Simulation summary

Task: estimate the r2SCAN ΔSCF on r2SCAN+rVV10 geometries result for a surface Hf atom (bonded to 6 O, and to N of the adsorbate; 1.7 Å below the adsorbate-free surface's top heavy atom) beside the adsorbed product of the step O-Hf(NEtMe)3* + H2O → O-Hf(NEtMe)2(OH)* + HNEtMe (earlier: Hf(NEtMe)4 binds at O-H and loses NEtMe as HNEtMe) on surface-hydroxylated m-HfO2(-111) (2.3 OH_t and 2.3 OH_br per nm²) (θ = 0.76 nm⁻²) (remark: its lab check passed, but had no case like this; its calibration, in a metal, may not carry over; the product may have lower forms; less sure for a transition metal in a compound).
Answer: core-level Hf 4f7/2 binding energy (from the vacuum level of the adsorbate-free surface, calibrated to one measured line) 21.40 eV

Q: What does r2SCAN give for Si on Mo sites at the (211) twin boundary in C11b MoSi2 (occupying an Mo lattice site 1.1 Å away from the interface plane, one antisite in 0.85 nm²) (remark: not checked against measurements; the antisite atom relaxes over 1 Å off that site)?
A: The segregation energy from a substitutional site in bulk MoSi2 (negative if bound) is -2.65 eV.

Q: What does harmonic transition-state theory on rev-vdW-DF2 give for the reaction CH2CCH* + O* → CHCCH* + OH* on Mo(321) (remark: this method missed its lab check on barriers)?
A: The log10 of the forward rate constant in s⁻¹ (200 °C, per site at unit coverages) is -2.5, the log10 of the forward rate constant in s⁻¹ (300 °C, per site at unit coverages) is 0.2, the log10 of the forward rate constant in s⁻¹ (400 °C, per site at unit coverages) is 2.1 and the log10 of the backward rate constant in s⁻¹ (300 °C, per site at unit coverages) is 3.1.

Q: What does r2SCAN with HSE06 band edges give for Ir on Si's site in 4H-SiC (P63mc) (on the 2b site with 4 C neighbours at a mean 1.89 Å, in the growth that favours it most, with chemical potentials relative to the elements of -0.87 eV for Ir and -0.59 eV for Si) (remark: not checked against measurements)?
A: The formation energy with Fermi level at valence band top (charge +1) is 3.17 eV, the formation energy with Fermi level at valence band top (charge 0) is 5.08 eV, the formation energy with Fermi level at valence band top (charge -1) is 7.53 eV, the formation energy with Fermi level at valence band top (charge -2) is 10.44 eV and the formation energy with Fermi level in mid gap is 4.73 eV.

Q: What does r2SCAN+rVV10 with PBEsol's Born charges and ε∞ give for rutile TiO2 ((110) film strained 50% of the way to the lattice of WO2, space group Imma, the ideal rutile cell's axes a ≤ b, single domain at 0 K and fixed strain) (remark: this method missed its lab check; undoped rutile TiO2 comes out much too soft)?
A: The permittivity between fields of ±1 MV/cm (normal to the film) is 90.2, the polarization induced by 1 MV/cm (normal to the film) is 7.90 μC/cm² and the energy density stored at 1 MV/cm (normal to the film) is 3.84 J/cm³.

Q: What does TASK on r2SCAN geometries give for Se-doped InGaZnO4 (R3m, 6.25% of O sites substituted, 3.1×10²¹ cm⁻³) (crystal with Ga and Zn in separate layers, periodic array of neutral dopants, site beside 1 Ga and 3 Zn, at the undoped r2SCAN lattice, site symmetry 3m, no spin-orbit coupling) (remark: not checked against measurements; another form is close in energy, and other methods may prefer it)?
A: The shift of the conduction band edge on doping (aligned at the host's cores) is 0.091 eV, the spectral weight kept by the conduction band edge is 91 % and the share of the conduction band edge on Se is 2.4 %.

Task: estimate the r2SCAN+rVV10 result for lone vanadium atom on a free-standing one-layer 1H-MoS2 membrane with a top-side S vacancy dimer (as adsorbed, incident from above, supercell with 79 atoms in the sheet).
Answer: highest filled level relative to the vacuum (on the atom's side) -5.57 eV and lowest empty level relative to the vacuum (on the atom's side) -4.68 eV

Task: estimate the transition-state theory on r2SCAN+rVV10 result for the reaction MoCl5 → MoCl4* + Cl* at a full inhibitor layer of CF3C2H4SH (bound by CF3C2H4SH + OH* → C3H4SF3* + H2O; 2.7 per nm²) on a-Al2O3 with a surface OH coverage of 7.2 per nm² (cell footprint 1.11 nm², gas pressure set to 10 Pa) (remark: not checked against measurements; a product has no bond to the surface, and might desorb; a surface atom is drawn up, over an unknown barrier; from a constrained structure, not a true saddle; one patch of a glass that a learned potential made; other bonds change too; the product can fall back, so it assumes a further step that takes 1 s; the slab has a lower form; with estimated vibrations).
Answer: log10 of the net rate per site in s⁻¹, ignoring competing reactions (250 °C) -2.2, log10 of the net rate per site in s⁻¹, ignoring competing reactions (400 °C) -2.0 and log10 of the net rate per site in s⁻¹, ignoring competing reactions (550 °C) -4.1

Task: estimate the ωB97M-V without VV10//ωB97X-D3(BJ) result for gaseous SnCl(NMe2) (name: chloro(dimethylamido)tin) (remark: not checked against measurements).
Answer: mean static electronic polarizability 13.9 Å³

Task: estimate the B2GP-PLYP-D3(BJ)//ωB97X-D3(BJ) result for the MoFCl2 + F channel of gas-phase MoF2Cl2 dissociation (remark: not checked against measurements).
Answer: bond dissociation energy at 0 K 4.61 eV

Q: What does PBEsol (partly with r2SCAN force constants) + T-matrix and Boltzmann transport give for an interstitial N atom in diamond (carbon) (charge state -1, free-carrier scattering neglected) (remark: the same calculation in r2SCAN missed its lab check on dopants that give free carriers; from a small supercell, whose images affect the defect strongly)?
A: The threshold defect concentration (lowering the lattice thermal conductivity at 300 K by 10%) is 3.1e+18 cm⁻³ and the threshold defect concentration (lowering the lattice thermal conductivity at 300 K by 50%) is 4.7e+19 cm⁻³.

Q: What does transition-state theory on RPBE//r2SCAN+rVV10 give for the reaction Si4H10(g) → Si2H5* + Si2H5* (dissociative adsorption) at the two atoms of one dimer (bare Si and bare Si) on otherwise H-covered Si(001)-2×1 (2.36 nm² cell) (remark: r2SCAN+rVV10 missed its lab check on barriers; a lower path may exist)?
A: The log10 of the rate of crossing the barrier in s⁻¹ (from the gas at 1 Torr, per free site, 400 °C) is -7.1, the log10 of the rate of crossing the barrier in s⁻¹ (from the gas at 1 Torr, per free site, 600 °C) is -5.3, the log10 of the rate of crossing the barrier in s⁻¹ (from the gas at 1 Torr, per free site, 800 °C) is -4.1 and the log10 of the rate of crossing the barrier in s⁻¹ (from the gas at 1 Torr, per free site, 1000 °C) is -3.3.

Task: estimate the rev-vdW-DF2//r2SCAN+rVV10 result for TaCl5 adsorbate on a bare β-Ga2O3(010) slab (molecular adsorption, coverage 0.73 nm⁻²) (remark: not checked against measurements; partly dissociated, with a bond stretched by over 18%; the surface is metastable, as it has a lower form; at best metastable, as a reacted form is lower in r2SCAN+rVV10).
Answer: adsorption energy (negative if bound) -3.20 eV

Q: What does LAK + Boltzmann transport with a constant relaxation time give for Cu5Pd5B2 (F-43m, cubic) (r2SCAN-optimized geometry) (remark: the same calculation in r2SCAN missed its lab check on Hall coefficients for a constant mean free path; may not be converged)?
A: The ordinary weak-field Hall coefficient at 295 K (negative if electron-like) is -4.44 ×10⁻¹⁰ m³/C.

Task: estimate the r2SCAN-D4//ωB97X-D3(BJ) result for the gas-phase electron-impact dissociative ionization e + InH3(AsH3) → InH2(AsH3)⁺ + H + 2e (remark: not checked against measurements).
Answer: thermochemical threshold energy at 0 K 8.96 eV

Task: estimate the collision-limit rate theory on r2SCAN-D4//ωB97X-D3(BJ) result for the gas-phase formation of ScBr2Cl and AlBrCl2 from ScBr3 and AlCl3 via ligand exchange (remark: not checked against measurements; no saddle was found, and the real rate may be far lower; the pair may be trapped as a complex).
Answer: log10 of an upper bound on the rate constant in cm³ molecule⁻¹ s⁻¹ (100 °C, high-pressure limit) -9.7, log10 of an upper bound on the rate constant in cm³ molecule⁻¹ s⁻¹ (200 °C, high-pressure limit) -9.7, log10 of an upper bound on the rate constant in cm³ molecule⁻¹ s⁻¹ (300 °C, high-pressure limit) -9.6 and log10 of an upper bound on the rate constant in cm³ molecule⁻¹ s⁻¹ (400 °C, high-pressure limit) -9.6

Task: estimate the transition-state theory on rev-vdW-DF2//r2SCAN+rVV10 result for the reaction C2H3O2* + H2 → AcOH + H* at a full inhibitor layer of acetic acid (bound by AcOH + OH* → C2H3O2* + H2O; 0.7 per nm²) on methylated amorphous SiO2 as a model for SiOCH, with 2.8 Si–CH3 nm⁻² and 1.4 OH nm⁻² (cell footprint 1.45 nm², gas pressure set to 10 Pa) (remark: r2SCAN+rVV10 missed its lab check on layers' densities and losses; one patch of a glass that a learned potential made; the slab may have a lower form).
Answer: log10 of the net rate per site in s⁻¹, ignoring competing reactions (150 °C) -14.9, log10 of the net rate per site in s⁻¹, ignoring competing reactions (250 °C) -11.6, log10 of the net rate per site in s⁻¹, ignoring competing reactions (350 °C) -9.4 and log10 of the net rate per site in s⁻¹, ignoring competing reactions (450 °C) -7.8

Q: What does LAK on r2SCAN geometries give for an In atom (bonded to 6 O; 3.80 Å from the defect) at an O vacancy (charge +2; the missing O was bonded to 1 In and 3 Zn; nearest metals Zn at 2.0 Å, Zn at 2.2 Å, Zn at 2.5 Å, In at 2.6 Å and Zn at 3.4 Å) in amorphous In-Zn-O with In:Zn = 1:1 (remark: such values missed their lab check, which had only other elements; a learned potential made the glass)?
A: The quadrupole coupling C_Q of ¹¹⁵In is -136 MHz.

Q: What does a collision-limit estimate on ωB97M-V//PBE0-D3(BJ) give for the gas-phase reaction [ScH3]2 → 2 ScH3 (remark: not checked against measurements; unsure, as CCSD(T) disagrees)?
A: The log10 of an upper bound on the high-pressure rate constant in s⁻¹ (200 °C) is -6.9, the log10 of an upper bound on the high-pressure rate constant in s⁻¹ (300 °C) is -2.4 and the log10 of an upper bound on the high-pressure rate constant in s⁻¹ (400 °C) is 0.8.

Task: estimate the r2SCAN+rVV10 result for single Ta adatom on a defect-free, free-standing h-BN monolayer (remark: this method missed its lab check).
Answer: binding energy (at its deepest site, against the free atom, positive if bound) 0.80 eV, energy relative to the free atom (at the transition state for passing through) 3.06 eV, energy relative to bulk Ta (at its deepest site) 7.50 eV and energy relative to bulk Ta (at the transition state for passing through) 11.37 eV

Q: What does HSE06 on r2SCAN geometries give for an O atom (bonded to 1 In, 1 Ga and 1 Zn; 3.03 Å from the defect) at an O vacancy holding one H (charge +1; as H on metal; the missing O was bonded to 1 In and 3 Zn; nearest metals Zn at 1.9 Å, Zn at 2.0 Å, In at 2.0 Å, Zn at 2.8 Å and Zn at 3.3 Å) in amorphous InGaZnO4 (remark: such values missed their lab check; a learned potential made the glass; includes a lasting rearrangement of the glass)?
A: The quadrupole coupling C_Q of ¹⁷O is 4.47 MHz.

Q: What does r2SCAN+rVV10 give for layered hexagonal phase of Al0.67Sc0.33N with titanium on 18.8% of the cation sites and a compensating cation-vacancy concentration of 6.25% of those sites, constrained to stay flat (zero stress, one Al20Sc16Ti9N48 special quasirandom structure (SQS))?
A: The effective coordination number of Al is 4.4, the mean bond length of Al is 1.973 Å, the effective coordination number of Sc is 4.7, the mean bond length of Sc is 2.112 Å, the effective coordination number of Ti is 4.6 and the mean bond length of Ti is 1.981 Å.

Task: estimate the r2SCAN with HSE06 band edges + a polaron self-interaction correction result for a Gd-for-Zr substitution in HZO (Cmmm, orthorhombic) (remark: this method missed its lab check on levels).
Answer: zero phonon line (electron capture at charge 0) 4.76 eV, relaxation energy (electron capture at charge 0) 1.22 eV, mean phonon energy (electron capture at charge 0) 49 meV, lower bound on the Huang Rhys factor (electron capture at charge 0) 24.7, classical barrier to nonradiative capture (electron capture at charge 0) 2.55 eV and emission width at 300 K (electron capture at charge 0) 0.67 eV

Q: What does optB88-vdW//rev-vdW-DF2 give for the reaction N2* → 2 N* on Al-terminated γ-TiAl(110) (remark: not checked against measurements)?
A: The reaction energy (each species adsorbed separately) is -3.06 eV.

Q: What does ωB97M-V//ωB97X-D3(BJ) give for the gas-phase dissociative ionization e⁻ + TaCl3I → TaCl2I + Cl⁺ + 2 e⁻ (remark: not checked against measurements; a ground state's spin is unsure)?
A: The thermochemical threshold energy at 0 K is 17.41 eV.

Task: estimate the HSE06 result for an Al-for-Sn substitution in rutile tin dioxide (charge +1, spin 1, about C1 symmetry, nucleus: Sn with 6 O at 2.06 to 2.08 Å, 4.67 Å from the atom with the most spin).
Answer: net spin on the atom (in its Voronoi cell) 0.000 electrons and net d spin on the atom (in its PAW sphere) 0.001 electrons

Q: What does HSE06 give for interstitial Zn in B-Nb2O5 (C2/c) (with the pure elements as reservoirs) (remark: a lower state may be missing; not checked against measurements)?
A: The formation energy with Fermi level in mid gap is -2.36 eV, the most stable charge with Fermi level in mid gap is 2 e, the formation energy with Fermi level at valence band top (charge +2) is -6.53 eV and the formation energy with Fermi level at valence band top (charge +1) is -2.71 eV.

Q: What does RPBE + Boltzmann transport with electron-phonon scattering give for CaPb3 (Pm-3m) (remark: the same calculation in r2SCAN missed its lab check; the lattice has imaginary phonons at 295 K in one or more functionals; may not be converged; the phonons aren't converged)?
A: The phonon-limited resistivity at 295 K is 29.3 μΩ cm and the electron mean free path at 295 K, as ρλ over the phonon-limited resistivity is 7.28 nm.

Task: estimate the r2SCAN result for a Mo-for-Ni substitution in B2 nickel monoaluminide (remark: not checked against measurements).
Answer: relaxation volume 8.1 Å³, slope of the formation energy with tensile biaxial strain in the (001) plane -64 meV/% and slope of the formation energy with tensile strain under uniaxial stress along [100] -20 meV/%

Q: What does ωB97M-V/SMD//B3LYP-D4 give for the aqueous cleavage of the As-O bond of As(OH)2-OAs(OH)2 (a cluster model of the native oxide of a III-V compound of As) by OH⁻ (3 extra explicit H2O, [etchant] = 1 M, associative pathway) (remark: this method missed its lab check; the change with temperature is unreliable)?
A: The Gibbs energy barrier at 80 °C (largest rise from the reactants or any minimum reached first) is 54.3 kJ/mol and the log10 of the Eyring rate per bond in s⁻¹ (80 °C, 1 mol/L of etchant) is 4.8.

Q: What does scalar-relativistic r2SCAN give for an isolated neutral H–Sc atom pair (Φ = V/VC, with VC the bare-nucleus Coulomb repulsion, lowest electronic state found) (remark: not checked against measurements)?
A: The screening function (0.6 Å apart) is 0.0791, the screening function (0.7 Å apart) is 0.0551, the screening function (0.8 Å apart) is 0.0386, the screening function (0.9 Å apart) is 0.0265, the screening function (1 Å apart) is 0.0170 and the screening function (1.1 Å apart) is 0.00928.

Q: What does HSE06 ΔSCF on r2SCAN geometries give for an O atom (neighbours Zn at 1.84 Å (which has 4 O), Zn at 1.96 Å (4 O), Zn at 2.00 Å (5 O), In at 2.54 Å (5 O)) in amorphous In-Zn-O with In:Zn = 1:5 (pristine structure from quench run 2) (remark: not checked against measurements; a learned potential made the glass)?
A: The core-level O 1s binding-energy shift (relative to its element's mean in the defect-free film) is -0.29 eV.